Simulation summary

TaNi2TeSe in Pnma was studied in r2SCAN+rVV10, where its density of states at the Fermi level equals 0.52 per eV per atom.

Within r2SCAN+U, Ba2V2F11 in P3_2 is found to have a shortest V–F bond length of 1.76 angstrom and a shortest Ba–F bond length of 2.52 angstrom.

Within DFT (r2SCAN), BaCoAgP in P4/nmm is found to have a Fermi-level DOS projected onto Ba 5d orbitals (per eV per Ba atom) of 0.63, a Fermi-level DOS projected onto Co 3d orbitals (per eV per Co atom) of 0.68, a Fermi-level DOS projected onto Ag 4d orbitals (per eV per Ag atom) of 0.028 and a Fermi-level DOS projected onto P 3p orbitals (per eV per P atom) of 0.31.

Rb4Pr3BiS8 in R-3m was studied in r2SCAN+rVV10, where its shortest Bi–S bond length equals 2.86 angstrom, its shortest Pr–S bond length equals 2.88 angstrom and its shortest Rb–S bond length equals 3.32 angstrom.

BaSiF6 in R-3m was studied in DFT (r2SCAN), where its electric field gradient Vzz at F equals 11.9 ×10²¹ V/m² and its F quadrupolar asymmetry parameter ηQ equals 0.30.

Within r2SCAN+rVV10, Rb3Cr2PuSe6 in C2/m is found to have a Cr spin moment magnitude (with SOC) of 3.05 μ_B, a Pu spin moment magnitude (with SOC) of 4.59 μ_B and a total spin magnetization with SOC of 10.85 μB per formula unit.

ScCu5In7 in Imm2 was studied in DFT (r2SCAN), where its ε′(633 nm) equals -12 and its Im(ε) at 633 nm equals 42.

Hf2NiP in P2_1/m was studied in DFT (r2SCAN), where its unscreened Drude ħω_p equals 3.23 eV, its smallest principal value of unscreened ħω_p equals 2.06 eV, its energy of the lowest plasmon mode equals 19.30 eV, its fraction of incident sunlight absorbed by an opaque specimen equals 48 %, its fraction of daylight transmitted by a 10-nm-thick film equals 34 % and its width of the photon-energy range with hyperbolic dispersion equals 0.00 eV.

Within DFT (r2SCAN), V4WRu5 in P4/mmm is found to have an interband imaginary permittivity ε″ at 0.5 eV of 98, an interband imaginary permittivity ε″ at 0.75 eV of 52, an interband imaginary permittivity ε″ at 1 eV of 39, an interband imaginary permittivity ε″ at 1.25 eV of 41, an interband imaginary permittivity ε″ at 1.5 eV of 40 and an interband imaginary permittivity ε″ at 2 eV of 34.

Na4AlCr3O8 in R-3m was studied in r2SCAN+U, where its electron effective mass for density of states calculations equals 2.0 m_0, its effective density of states in the conduction band at 300 K equals 7.3e+19 cm⁻³, its energy offset of the next same-spin conduction band equals 0.09 eV, its effective hole mass equals 5.1 m_0, its hole density-of-states effective mass equals 6.5 m_0 and its effective DOS Nv (T = 300 K) equals 4.2e+20 cm⁻³.

Ba4Te3Br2 in C2/m was studied in r2SCAN+rVV10, where its average volume of barium atoms by Bader partitioning equals 29.9 Å³, its average volume of tellurium atoms by Bader partitioning equals 59.1 Å³ and its average volume of bromine atoms by Bader partitioning equals 44.3 Å³.

Within DFT (r2SCAN), V5Mo5Si6 in Amm2 is found to have an average volume of vanadium atoms by Bader partitioning of 9.8 Å³, an average volume of molybdenum atoms by Bader partitioning of 15.6 Å³ and an average volume of silicon atoms by Bader partitioning of 14.9 Å³.